amorphous phase of In-Ga-Zn-O with 10:1:1 cation stoichiometry, Ga atom (neighbours O at 1.87, 1.88, 1.96 and 1.98 Å; H at 1.79 Å; nearest metal Zn at 3.01 Å; 1.79 Å from the defect) at an O vacancy holding one H (charge +1; as H on metal; the missing O was bonded to 1 In, 1 Ga and 1 Zn; nearest metals Ga at 1.8 Å, Zn at 2.0 Å, In at 2.2 Å, In at 3.3 Å and In at 3.7 Å) / r2SCAN ΔSCF (remark: not checked against measurements; a learned potential made the glass; the structure isn't a minimum in HSE06; without the cell's charged background, about 0.2 eV higher per unit of positive charge) / Ga 2p core-level shift (CLS) from the mean Ga binding energy in the pristine film -0.05 eV
amorphous phase of In-Ga-Zn-O with 1:4:1 cation stoichiometry, Ga atom (neighbours O at 1.81, 1.85 and 1.93 Å; H at 1.57 Å; nearest metal Ga at 3.08 Å; 1.57 Å from the defect) at an O vacancy holding one H (charge -1; as H on metal; the missing O was bonded to 2 Ga and 1 Zn; nearest metals Zn at 1.6 Å, Ga at 1.7 Å, Ga at 1.9 Å, Ga at 3.2 Å and Ga at 3.2 Å) / r2SCAN ΔSCF (remark: not checked against measurements; a learned potential made the glass; metals trap two of the electrons, and in HSE06 such forms are almost never as stable as charge +1; without the cell's charged background, about 0.2 eV higher per unit of positive charge) / Ga 2p core-level shift (CLS) from the mean Ga binding energy in the pristine film -0.38 eV